hydroxylated α-Al2O3(0001), with 15.3 bridging OH per nm², surface Al atom (bonded to 5 O, and to N of the adsorbate; 1.2 Å below the adsorbate-free surface's top heavy atom) beside the adsorbed product of the step OH* + aniline → NHPh* + H2O, coverage 0.73 per nm² | PBEsol ΔSCF on r2SCAN+rVV10 geometries (remark: the product may have lower forms) | core-level Al 2p3/2 binding-energy shift (relative to the substrate's own line): 0.19 eV
clean AlN(10-10), surface Al atom (bonded to 3 N, and to O of the adsorbate; 0.1 Å below the adsorbate-free surface's top heavy atom) beside intact adsorbed MeOH, coverage 1.08 × 10¹⁴ cm⁻² | PBEsol ΔSCF on r2SCAN+rVV10 geometries (remark: its lab check passed, but had no case like this; at best metastable, as a reacted form is lower) | core-level Al 2p3/2 binding-energy shift (relative to the substrate's own line): 0.61 eV